With scalar-relativistic PBE0, we obtain for an isolated pair of neutral Zn and Se atoms (lowest electronic state found, relative to the separate atoms) (remark: not checked against measurements) an interaction energy at a separation of 1.2 Å of 39.48 eV, an interaction energy at a separation of 1.3 Å of 24.61 eV, an interaction energy at a separation of 1.4 Å of 15.03 eV, an interaction energy at a separation of 1.5 Å of 8.787 eV, an interaction energy at a separation of 1.6 Å of 4.725 eV and an interaction energy at a separation of 1.8 Å of 0.505 eV. With transition-state theory on HSE06-D3(BJ)//r2SCAN+rVV10, we obtain for the reaction O-SiH3* + H2O → O-SiH2(OH)* + H2 (co-reactant's ligand exchange; following O-H* + SiH3(NiPr2) → O-SiH3* + HNiPr2; the grafted Si is bonded to one O of the surface) on α-cristobalite SiO2(101) with 4.9 single silanols per nm² (1.63 nm² cell) (remark: r2SCAN+rVV10 missed its lab check on barriers) a lg(k/s⁻¹), adsorbed state → TS, at 300 °C of 0.0 and a lg(k/s⁻¹), adsorbed state → TS, at 400 °C of 1.5. Calculations on gaseous WF2 (name: tungsten difluoride) with B2GP-PLYP-D3(BJ)//ωB97X-D3(BJ) (remark: not checked against measurements; a ground state's spin is unsure; spin-contaminated) yield a vertical electron affinity EA_v of 1.00 eV. With rev-vdW-DF2, we obtain for a single ruthenium solute atom on a substitutional site 3.1 Å below the (100) surface of tungsten (remark: this method missed its lab check on pure metals) a substitution energy E_sub (Ru on the W site, elemental solid reference states) of 0.77 eV and an energy change on moving the impurity to this site from an equivalent site 4.6 Å below the surface of 0.21 eV. Calculations on the Ta_i defect in cubic boron nitride (with the pure elements as reservoirs) with hybrid DFT (HSE06) (remark: a lower state may be missing; an unsure finite-size correction; the guest may have taken a host atom's site; a hybrid suits this metal reservoir poorly; not checked against measurements) yield a formation energy at the VBM for charge state +5 of 11.22 eV. With r2SCAN+rVV10//rev-vdW-DF2, we obtain for OH adsorbed on Pt(111) (1.29 nm² cell) (remark: at best metastable in rev-vdW-DF2; lies above a mixture of thinner and denser layers in rev-vdW-DF2) a mean energy of formation per adsorbate from H2O(g) and H2(g) at 4.7 per nm² of 0.40 eV. With LAK on r2SCAN geometries, we obtain for an O atom (bonded to 2 Ga and 2 Zn; 3.75 Å from the defect) at interstitial H (charge +1; as a hydroxyl; nearest metals Ga at 2.4 Å, Ga at 2.4 Å, Ga at 2.7 Å, Ga at 2.8 Å and Ga at 3.2 Å) in amorphous mixed oxide of indium, gallium and zinc in the atomic proportions 1:2:1 (remark: such values missed their lab check; a learned potential made the glass; includes a lasting rearrangement of the glass) a C_Q(¹⁷O) of 3.77 MHz. With PBEsol on HSE06 geometries, we obtain for the C_O-N_O associate in alpha-alumina [R-3c] (charge +1, spin 1, about C1 symmetry, nucleus: Al with 5 O at 1.86 to 1.99 Å and 1 C at 2.02 Å, 2.02 Å from the atom with the most spin) (remark: the ground state is unsure) a spin-up minus spin-down electron count in the atom's Voronoi cell of 0.076 electrons. Calculations on a van der Waals stack of 4 MoS2 monolayers in the order AbA, BcB, CaC, BcB (sites lettered from the bottom, anions in capitals) with DFT (LDA) (remark: not checked against measurements) yield an in-plane lattice constant held at the single-layer value of 3.120 Å, an electrostatic potential difference (vacuum above minus vacuum below) of -82.9 mV and a vertical electric polarisation P_2D (upwards taken as positive) of -0.734 pC/m. With one-shot HSE06 on r2SCAN+rVV10 orbitals and geometries, we obtain for a free-standing (110) film of 10 cation layers cut from zinc blende (F-43m) AlN (indexed on a 4.4 × 4.4 × 4.4 Å cell, 2×2 cell, with 3 H2O taken up on each face per 54 Å² cell) (remark: not checked against measurements; sensitive to the arrangement of H; the k-mesh can miss a band edge) an ionisation energy I (mean of top and bottom faces) of 6.01 eV, an electron affinity averaged over both surfaces of 2.33 eV and a theoretical bandgap (counting any surface states) of 3.7 eV. With LDA on r2SCAN+rVV10 geometries, we obtain for an unsupported (101) nanosheet comprising 5 cationic layers of t-ZrO2 (P42/nmc) (indexed on a 3.6 × 3.6 × 5.2 Å cell, with 3 H2O taken up on each face per 45 Å² cell) (remark: not checked against measurements; sensitive to the arrangement of H) an abs(E_vac(top face) − E_vac(bottom face)) of 0.00 eV. Calculations on the gas-phase ion-pair formation e⁻ + Cu(PF3) → Cu⁺ + PF3⁻ + e⁻ with r2SCAN-D4//ωB97X-D3(BJ) (remark: not checked against measurements) yield a thermochemical threshold at 0 K of 9.13 eV.